Computed values

Compound & Case & Theory & Remark & NQCC C_Q for ¹⁷O [MHz] \\
\hline
amorphous InGaZnO4 of low density (4.75 g/cm³) & O atom (bonded to 1 In, 1 Ga and 1 Zn at 1.80 to 2.13 Å), defect-free, quenched sample 7 & LAK on r²SCAN geometries & such values missed their lab check; a learned potential made the glass & -4.50 \\